Simulation summary

At the HSE06 hybrid DFT level, Nb3Mo2Ru (Cmmm) (remark: doubtful: it includes the strain energy of another functional's geometry) shows an E_form of -0.31 eV atom⁻¹.